Fr4ZnAsP (R3m, no. 160) by PET-MAD-S 1.6 (machine-learned potential) -> compression modulus 16 GPa
Ti4WRu3 (P4/mmm, no. 123) by PBEsol -> compression modulus 226 GPa
Rb3TlCl4 (I4/mmm) by rev-vdW-DF2 -> compression modulus 18 GPa
AuGaSe2 (P42/m, no. 84) by PET-OMat-S (machine-learned potential) -> compression modulus 7 GPa